PBEsol + transition-state theory with r²SCAN vibrations gives the Sc vacancy on Al-terminated L12 Al3Sc(110) (ideal cut, lowest-energy termination) (remark: the same calculation in r2SCAN missed its lab check on pure metals' adatoms; a lower path may exist) a log10 of the defect's own diffusion coefficient in cm²/s at 300 °C (along [001]) of -18.2, a log10 of the surface mass-transport diffusivity δD in cm³/s at 100 °C (along [001], stoichiometric crystal) of -49.4, a log10 of the surface mass-transport diffusivity δD in cm³/s at 300 °C (along [001], stoichiometric crystal) of -34.5 and a log10 of the surface mass-transport diffusivity δD in cm³/s at 400 °C (along [001], stoichiometric crystal) of -30.4. RPBE + transition-state theory with r²SCAN vibrations predicts that the Cu adatom on fcc Cu(100) (ideal cut) (remark: the same calculation in r2SCAN missed its lab check) has a log10 of the defect's own diffusion coefficient in cm²/s at 300 °C of -6.7, a log10 of the surface mass-transport diffusivity δD in cm³/s at 100 °C of -23.9, a log10 of the surface mass-transport diffusivity δD in cm³/s at 300 °C of -19.0 and a log10 of the surface mass-transport diffusivity δD in cm³/s at 400 °C of -17.6. RPBE + transition-state theory with r²SCAN vibrations predicts that the Cu adatom on Al/Cu-terminated C2/m CuAl(20-1) (top atoms shifted to the lowest form found in the cut's own cell, cell with β = 125°) (remark: the same calculation in r2SCAN missed its lab check on pure metals' adatoms; this form of the face wouldn't be stable in equilibrium) has a log10 of the defect's own diffusion coefficient in cm²/s at 300 °C (across [0-10]) of -10.5, a log10 of the surface mass-transport diffusivity δD in cm³/s at 100 °C (across [0-10], stoichiometric crystal) of -29.7, a log10 of the surface mass-transport diffusivity δD in cm³/s at 300 °C (across [0-10], stoichiometric crystal) of -22.2 and a log10 of the surface mass-transport diffusivity δD in cm³/s at 400 °C (across [0-10], stoichiometric crystal) of -20.1. RPBE + transition-state theory with r²SCAN vibrations gives V_Si on YSi(010) (CrB prototype, Y termination) (ideal cut, lowest-energy termination) (remark: the same calculation in r2SCAN missed its lab check on pure metals' adatoms; uses lower magnetic states in which it wasn't relaxed; this ideal face wouldn't be stable in equilibrium) a log10 of the defect's own diffusion coefficient in cm²/s at 300 °C (along [001]) of -23.1, a log10 of the surface mass-transport diffusivity δD in cm³/s at 100 °C (along [001], stoichiometric crystal) of -63.2, a log10 of the surface mass-transport diffusivity δD in cm³/s at 300 °C (along [001], stoichiometric crystal) of -44.0 and a log10 of the surface mass-transport diffusivity δD in cm³/s at 400 °C (along [001], stoichiometric crystal) of -38.7. r²SCAN + transition-state theory with r²SCAN vibrations predicts that the Al vacancy on Al/Y-terminated D019 Al3Y(10-10) (ideal cut, lowest-energy termination) (remark: this method missed its lab check on pure metals' adatoms; a lower path may exist; an unusually large prefactor, for which the harmonic approximation is untested) has a log10 of the defect's own diffusion coefficient in cm²/s at 300 °C (across [001]) of -23.3, a log10 of the surface mass-transport diffusivity δD in cm³/s at 100 °C (across [001], stoichiometric crystal) of -60.4, a log10 of the surface mass-transport diffusivity δD in cm³/s at 300 °C (across [001], stoichiometric crystal) of -41.5 and a log10 of the surface mass-transport diffusivity δD in cm³/s at 400 °C (across [001], stoichiometric crystal) of -36.3. PBEsol + transition-state theory with r²SCAN vibrations gives V_ZrV_Al in AlZr in Cmcm, #63 (remark: the same calculation in r2SCAN missed its lab check on diffusion in compounds; a lower path may exist) a log10 of the defect's own diffusion coefficient in cm²/s at 300 °C (along a) of -10.1. r²SCAN + transition-state theory with r²SCAN vibrations predicts that the Zr adatom on the C49 ZrSi2(021) slab terminated by a layer of Si atoms (ideal cut) (remark: this method missed its lab check on pure metals' adatoms; a lower path may exist; a lower form of the defect may exist; uses lower magnetic states in which it wasn't relaxed; another, rearranged cut of this plane is lower; this ideal face wouldn't be stable in equilibrium) has a log10 of the defect's own diffusion coefficient in cm²/s at 300 °C (across [100]) of -16.8, a log10 of the surface mass-transport diffusivity δD in cm³/s at 100 °C (across [100], stoichiometric crystal) of -59.5, a log10 of the surface mass-transport diffusivity δD in cm³/s at 300 °C (across [100], stoichiometric crystal) of -41.9 and a log10 of the surface mass-transport diffusivity δD in cm³/s at 400 °C (across [100], stoichiometric crystal) of -37.1. RPBE + transition-state theory with r²SCAN vibrations predicts that the Si monovacancy on the Si termination of CsCl-type RuSi(210) (ideal cut, lowest-energy termination) (remark: the same calculation in r2SCAN missed its lab check on pure metals' adatoms; this ideal face wouldn't be stable in equilibrium) has a log10 of the defect's own diffusion coefficient in cm²/s at 300 °C (across [001]) of -18.9, a log10 of the surface mass-transport diffusivity δD in cm³/s at 100 °C (across [001], stoichiometric crystal) of -40.4, a log10 of the surface mass-transport diffusivity δD in cm³/s at 300 °C (across [001], stoichiometric crystal) of -29.4 and a log10 of the surface mass-transport diffusivity δD in cm³/s at 400 °C (across [001], stoichiometric crystal) of -26.4. r²SCAN + transition-state theory with r²SCAN vibrations predicts that the Si adatom on Rh-terminated Pnma Rh2Si(100) (ideal cut, lowest-energy termination) (remark: this method missed its lab check on pure metals' adatoms) has a log10 of the defect's own diffusion coefficient in cm²/s at 300 °C (across [010]) of -12.1, a log10 of the surface mass-transport diffusivity δD in cm³/s at 100 °C (across [010], stoichiometric crystal) of -44.9, a log10 of the surface mass-transport diffusivity δD in cm³/s at 300 °C (across [010], stoichiometric crystal) of -32.2 and a log10 of the surface mass-transport diffusivity δD in cm³/s at 400 °C (across [010], stoichiometric crystal) of -28.7. PBEsol + transition-state theory with r²SCAN vibrations predicts that V_CuV_Al in Al3Cu2 in P-3m1, #164 (remark: the same calculation in r2SCAN missed its lab check on diffusion in compounds; its lowest form is 2 × Cu vacancy plus Cu on Al's site; a lower path may exist) has a log10 of the defect's own diffusion coefficient in cm²/s at 300 °C (in the basal plane) of -11.1. r²SCAN + transition-state theory with r²SCAN vibrations predicts that the Va_Pt defect in Pt2Si in I4/mmm, #139 (remark: this method missed its lab check on diffusion in compounds) has a log10 of the defect's own diffusion coefficient in cm²/s at 300 °C (along c) of -17.1. RPBE + transition-state theory with r²SCAN vibrations gives V_AlV_Zr in ZrAl3 in I4/mmm, #139 (D023 structure) (remark: the same calculation in r2SCAN missed its lab check on diffusion in compounds; a lower path may exist) a log10 of the defect's own diffusion coefficient in cm²/s at 300 °C (along c) of -23.4. RPBE + transition-state theory with r²SCAN vibrations predicts that the Si surface vacancy on FeB-structured TiSi(010) with mixed Si–Ti termination (ideal cut) (remark: the same calculation in r2SCAN missed its lab check on pure metals' adatoms; uses lower magnetic states in which it wasn't relaxed; this ideal face wouldn't be stable in equilibrium) has a log10 of the defect's own diffusion coefficient in cm²/s at 300 °C (across [001]) of -10.1, a log10 of the surface mass-transport diffusivity δD in cm³/s at 100 °C (across [001], stoichiometric crystal) of -40.0, a log10 of the surface mass-transport diffusivity δD in cm³/s at 300 °C (across [001], stoichiometric crystal) of -29.2 and a log10 of the surface mass-transport diffusivity δD in cm³/s at 400 °C (across [001], stoichiometric crystal) of -26.2. RPBE + transition-state theory with r²SCAN vibrations predicts that the Si adatom on the Si-terminated (011) surface of MnP-type RhSi (ideal cut, lowest-energy termination) (remark: the same calculation in r2SCAN missed its lab check on pure metals' adatoms) has a log10 of the defect's own diffusion coefficient in cm²/s at 300 °C (along [100]) of -13.1, a log10 of the surface mass-transport diffusivity δD in cm³/s at 100 °C (along [100], stoichiometric crystal) of -32.2, a log10 of the surface mass-transport diffusivity δD in cm³/s at 300 °C (along [100], stoichiometric crystal) of -24.2 and a log10 of the surface mass-transport diffusivity δD in cm³/s at 400 °C (along [100], stoichiometric crystal) of -22.0. PBEsol + transition-state theory with r²SCAN vibrations predicts that the Si vacancy on Si-terminated fluorite CoSi2(111) (ideal cut, lowest-energy termination) (remark: the same calculation in r2SCAN missed its lab check on pure metals' adatoms; the vibrations may not be converged with the k-points; the vibrations' electronic state is unsure; this ideal face wouldn't be stable in equilibrium) has a log10 of the defect's own diffusion coefficient in cm²/s at 300 °C of -11.8, a log10 of the surface mass-transport diffusivity δD in cm³/s at 100 °C (stoichiometric crystal) of -45.0, a log10 of the surface mass-transport diffusivity δD in cm³/s at 300 °C (stoichiometric crystal) of -32.9 and a log10 of the surface mass-transport diffusivity δD in cm³/s at 400 °C (stoichiometric crystal) of -29.5. r²SCAN + transition-state theory with r²SCAN vibrations predicts that the self-adatom on the (10-11) surface of hexagonal close-packed ruthenium (ideal cut, lowest-energy termination) (remark: this method missed its lab check; uses lower magnetic states in which it wasn't relaxed) has a log10 of the defect's own diffusion coefficient in cm²/s at 300 °C (across [010]) of -11.5, a log10 of the surface mass-transport diffusivity δD in cm³/s at 100 °C (across [010]) of -33.6, a log10 of the surface mass-transport diffusivity δD in cm³/s at 300 °C (across [010]) of -25.3 and a log10 of the surface mass-transport diffusivity δD in cm³/s at 400 °C (across [010]) of -23.0. PBEsol + transition-state theory with r²SCAN vibrations gives the Mo vacancy on Mo/Si-terminated A15 Mo3Si(211) (ideal cut, lowest-energy termination) (remark: the same calculation in r2SCAN missed its lab check on pure metals' adatoms; a lower path may exist; this ideal face wouldn't be stable in equilibrium) a log10 of the defect's own diffusion coefficient in cm²/s at 300 °C (along [01-1]) of -27.6, a log10 of the surface mass-transport diffusivity δD in cm³/s at 100 °C (along [01-1], stoichiometric crystal) of -57.2, a log10 of the surface mass-transport diffusivity δD in cm³/s at 300 °C (along [01-1], stoichiometric crystal) of -40.4 and a log10 of the surface mass-transport diffusivity δD in cm³/s at 400 °C (along [01-1], stoichiometric crystal) of -35.7.